Simulation summary

Formula, Case, Functional, Remark, a_iso(¹¹⁹Sn) [MHz], ¹¹⁹Sn dipolar hyperfine coupling T (A∥ = a_iso + 2T) [MHz]
rutile O₂Sn, "nearest-neighbor N_{O}–Zn_{Sn} pair, charge +2, spin 1/2, about C1 symmetry, nucleus: Sn with 6 O at 2.03 to 2.30 Å, 3.34 Å from the atom with the most spin", r²SCAN on HSE06 geometries, the isotropic part lacks core polarization, -71.0, -2.79